DFT results

Q: What does B3PW91 give for cubic cesium hexafluorosilicate (Fm-3m)?
A: The theoretical smallest direct gap is 9.610 eV.

Q: What does r2SCAN+rVV10 give for trigonal Zr<sub>3</sub>S<sub>4</sub>Te<sub>2</sub> (P-3m1) (biaxially strained by -0.5% in the (0001) plane)?
A: The volume is 25.3 Å³ per atom.

Task: estimate the HSE06 result for zincblende cadmium selenide (uniaxial [110] strain of +3%, laterally clamped).
Answer: mean distance to the nearest neighbour 2.680 Å, shortest distance from Cd to its first shell of neighbours 2.680 Å and longest distance from Cd to its first shell of neighbours 2.695 Å

Q: What does PBEsol give for rhombohedral Ga<sub>3</sub>Al<sub>5</sub>As<sub>4</sub>P<sub>4</sub> (R3m)?
A: The electron effective mass is 0.35 electron masses.

Q: What does HSE06 give for monoclinic K<sub>3</sub>Sc<sub>3</sub>Te<sub>5</sub>Se (Cm)?
A: The volume is 31.5 Å³ per atom.

Task: estimate the r2SCAN result for trigonal Cs<sub>2</sub>KAt<sub>3</sub> (P-3m1).
Answer: volume 57.7 Å³ per atom

Task: estimate the HSE06 result for tetragonal Sr<sub>2</sub>AlO<sub>3</sub>H (I4mm) (6 GPa).
Answer: theoretical band gap 5.32 eV

Task: estimate the r2SCAN result for YNiSi (P63/mmc).
Answer: density of states within about 0.2 eV of the Fermi level 0.849 states/eV per atom, shear modulus (Hill average) 44.81 GPa, Young's modulus (Hill average) 118.8 GPa, elastic constant C11 189.7 GPa, elastic constant C12 102.7 GPa and elastic constant C13 85.28 GPa

Task: estimate the HSE06 result for orthorhombic NbMo<sub>2</sub>In<sub>9</sub> (Fmmm).
Answer: density of states within about 0.4 eV of the Fermi level 0.166 states/eV per atom, spin polarisation near the Fermi level 27.19 %, largest spin moment on one atom 1.176 μB and energy of mixing from MoIn3 and NbIn3 in the I4/mmm structure 5.110 meV/atom

Task: estimate the r2SCAN result for rhombohedral KMg<sub>4</sub>P<sub>3</sub> (R-3m).
Answer: lowest optical phonon at the zone centre (negative if imaginary) 96.70 cm⁻¹

Q: What does PET-OMAD-S (machine-learned potential) give for monoclinic Ti<sub>3</sub>CN<sub>2</sub> (Cm)?
A: The bulk modulus is 241 GPa.

Q: What does PET-OMat-S (machine-learned potential) give for orthorhombic WNb<sub>2</sub>CN<sub>2</sub> (Amm2)?
A: The bulk modulus is 332 GPa.